Computed values

We ran HSE06 on TlSbF$_{6}$ (R-3, #148) and found that its bulk modulus is 11 GPa.
When Ti$_{6}$Al$_{2}$C (Fm-3m, #225) is calculated with SevenNet-0 (machine-learned potential), the bulk modulus is 124 GPa.
We ran HSE06 on Ti4AlC2O (P-6m2) (on the lattice of Ti4GaC2O) and found that its bulk modulus is 194 GPa.
When PdP$_{2}$ (Pa-3, #205) is calculated with PET-MAD-S 1.6 (machine-learned potential), the bulk modulus is 146 GPa.
When K2NiH4 (I4/mmm) (on the lattice of Rb2NiH4) is calculated with r2SCAN, the bulk modulus is 9 GPa.
When ordered SrCd$_{0.5}$Zn$_{0.5}$OS (P3m1, #156) is calculated with r2SCAN+rVV10, the bulk modulus is 70 GPa.
When VCu$_{5}$ (Cmmm, #65) is calculated with PET-OMat-S (machine-learned potential), the bulk modulus is 134 GPa.
When NiAgSn$_{6}$ (R-3, #148) is calculated with PBEsol, the bulk modulus is 66 GPa.